Q: What does HSE06 give for an Al-on-Si substitution (Al_Si) in ZrSiO4 (space group I4_1/amd)?
A: The shortest Al–O bond length, q = +1 is 1.68 Å and the displacement of Al from the lattice site in charge state +1 is 0.22 Å.